Task: estimate the PBEsol, with HSE06's band energies result for LiMg2InTe4 [I-42m, no. 121].
Answer: acoustic-phonon resistivity share ρ_ac/ρ for electrons (nearest 5%) 5 %, electron transport relaxation time τ_e 26 fs, electron mobility μ_e along the most favorable axis, from full electron–phonon matrix elements 120 cm²/(V s), abs(S) at n_e = 10¹⁸ cm⁻³ (same model) 360 μV/K, n-type density-of-states effective mass from HSE06 bands 0.44 m_0 and electron mobility perpendicular to the c axis in a tetragonal, trigonal or hexagonal crystal 120 cm²/(V s)

Q: What does PBEsol, with HSE06's band energies give for Al5C3N [P63/mmc]?
A: The acoustic-phonon resistivity share ρ_ac/ρ for electrons (nearest 5%) is 5 %, the electron transport relaxation time τ_e is 57 fs, the abs(S) at n_e = 10¹⁸ cm⁻³ (same model) is 410 μV/K, the n-type density-of-states effective mass from HSE06 bands is 0.82 m_0 and the electron weighted mobility μ_w (mobility × DOS mass^(3/2)) is 200 cm²/(V s).

Task: estimate the PBEsol, with HSE06's band energies result for Zn4O3S [I-42m, no. 121].
Answer: acoustic-phonon resistivity share ρ_ac/ρ for electrons (nearest 5%) 10 %, electron transport relaxation time τ_e 59 fs, electron mobility μ_e along the most favorable axis, from full electron–phonon matrix elements 490 cm²/(V s), abs(S) at n_e = 10¹⁸ cm⁻³ (same model) 260 μV/K, n-type density-of-states effective mass from HSE06 bands 0.22 m_0 and electron mobility perpendicular to the c axis in a tetragonal, trigonal or hexagonal crystal 430 cm²/(V s)

Q: What does PBEsol, with HSE06's band energies give for K2NaAs [P63/mmc, no. 194]?
A: The acoustic-phonon resistivity share ρ_ac/ρ for electrons (nearest 5%) is 0.00 %, the electron transport relaxation time τ_e is 50 fs, the electron mobility μ_e along the most favorable axis, from full electron–phonon matrix elements is 620 cm²/(V s), the abs(S) at n_e = 10¹⁸ cm⁻³ (same model) is 260 μV/K, the n-type density-of-states effective mass from HSE06 bands is 0.15 m_0 and the electron mobility perpendicular to the c axis in a tetragonal, trigonal or hexagonal crystal is 620 cm²/(V s).

Task: estimate the PBEsol, with HSE06's band energies result for 1T-SnSe2 [P-3m1, no. 164].
Answer: acoustic-phonon resistivity share ρ_ac/ρ for electrons (nearest 5%) 10 %, electron transport relaxation time τ_e 18 fs, electron mobility μ_e along the most favorable axis, from full electron–phonon matrix elements 100 cm²/(V s), abs(S) at n_e = 10¹⁸ cm⁻³ (same model) 470 μV/K, n-type density-of-states effective mass from HSE06 bands 1.26 m_0 and electron mobility μ_e parallel to the basal plane 100 cm²/(V s)

Task: estimate the PBEsol, with HSE06's band energies result for Cd3BeSe4 [P-43m, no. 215].
Answer: acoustic-phonon resistivity share ρ_ac/ρ for electrons (nearest 5%) 0.00 %, electron transport relaxation time τ_e 53 fs, electron mobility μ_e along the most favorable axis, from full electron–phonon matrix elements 600 cm²/(V s), abs(S) at n_e = 10¹⁸ cm⁻³ (same model) 230 μV/K, n-type density-of-states effective mass from HSE06 bands 0.15 m_0 and electron weighted mobility μ_w (mobility × DOS mass^(3/2)) 34 cm²/(V s)

Task: estimate the PBEsol, with HSE06's band energies result for Li2MgO2 [P-3m1, no. 164].
Answer: acoustic-phonon resistivity share ρ_ac/ρ for electrons (nearest 5%) 5 %, electron transport relaxation time τ_e 36 fs, electron mobility μ_e along the most favorable axis, from full electron–phonon matrix elements 140 cm²/(V s), abs(S) at n_e = 10¹⁸ cm⁻³ (same model) 360 μV/K, n-type density-of-states effective mass from HSE06 bands 0.53 m_0 and electron mobility perpendicular to the c axis in a tetragonal, trigonal or hexagonal crystal 110 cm²/(V s)

Task: estimate the PBEsol, with HSE06's band energies result for RhSbS [P213, no. 198].
Answer: acoustic-phonon resistivity share ρ_ac/ρ for electrons (nearest 5%) 10 %, electron transport relaxation time τ_e 21 fs, electron mobility μ_e along the most favorable axis, from full electron–phonon matrix elements 17 cm²/(V s), abs(S) at n_e = 10¹⁸ cm⁻³ (same model) 630 μV/K, n-type density-of-states effective mass from HSE06 bands 4.21 m_0 and magnitude of the Seebeck coefficient at a hole concentration of 10¹⁸ cm⁻³ in that model 480 μV/K